Crystal & Space group & Functional & Result \\
\hline
CsInF$_{4}$·2H$_{2}$O & C2/c, monoclinic & r2SCAN shifted to the HSE06 gap & refractive index at 589 nm (along b) 1.46; refractive index at 589 nm (nearly perpendicular to the ab plane) 1.46; refractive index at 589 nm (at 8° from a) 1.48 \\
Ti2TaMn2 & Cmcm & r2SCAN & mean Bader basin volume (Ti) 10.9 Å³; mean Bader basin volume (Ta) 17.2 Å³; mean Bader basin volume (Mn) 16.1 Å³ \\
Y4AlTe & Pnma & r2SCAN & net spin moment (with spin-orbit coupling) 0.27 μB per formula unit \\
Li$_{4}$BaAs$_{2}$ & R$\bar{3}$m, rhombohedral & r2SCAN & nearest neighbours (Li–As) 2.60 Å; nearest neighbours (Ba–As) 3.44 Å \\